Computed values

| Crystal | Symmetry | experiment | Method | Result |
|---|---|---|---|---|
| full-Heusler ScAu2Al | - | - | PET-OMAD-S (machine-learned potential) | polycrystalline longitudinal elastic wave velocity vl 3.686 km s⁻¹; transverse elastic wave velocity in the polycrystal 1.515 km s⁻¹; Debye temperature ΘD from the average sound velocity 197.7 K |
| HfNbN2 | P-6m2, No. 187 | - | WC | electronic DOS in a window of about ±0.2 eV centered on the Fermi energy 0.337 states/eV per atom; avg. Fermi velocity vF 4.700 10⁵ m/s |
| barium hydride | Fm-3m, No. 225 | BaH2 (distorted PbCl2 type, Pnma): density = 4.15 g/cm³ | DFT (PBEsol) | mass per unit volume 3.783 g cm⁻³; average nearest-neighbour interatomic distance 2.708 Å; cell parameter a 6.254 Å; average of the 4 shortest interatomic distances from the H site 2.708 Å |
| WMo3N4 | P-6m2, No. 187 | - | r2SCAN meta-GGA | E_form -0.48 eV per atom |